We ran harmonic transition-state theory on optB88-vdW//rev-vdW-DF2 on the reaction Ru(C6H6)(chd)* → Ru(cyclo[CCHCHCHCHCH])(chd)* + H* on Ru(0001) precovered with 10.1 H per nm² (1.59 nm² cell, chd: 1,3-cyclohexadiene) (remark: the same calculation in rev-vdW-DF2 missed its lab check on clean surfaces' barriers; the search may have missed a lower arrangement of the layer; any barrier to entering the layer is left out; may be too fast, as any rise to the separated fragments isn't counted) and found that its log10 of the reactive uptake coefficient at 300 °C, excluding site blocking by the layer is 0.0.